With optB86b-vdW, we obtain for a parallel-aligned PtS2 homobilayer with AbC/AbC registry (stacking notation starts at the bottom, capitals mark anions) (remark: not checked against measurements) a VB edge position relative to E_vac on the upper side of -5.810 eV and a CB edge position vs. top vacuum level of -4.939 eV.